According to PET-OMat-S (machine-learned potential), monoclinic In4Ga2P3As3 (space group Cm, monoclinic) (+2% uniaxial strain along [001]) has an elastic strain energy of 1.942 meV/atom and a uniaxial stress σ (positive in tension) of 1.205 GPa.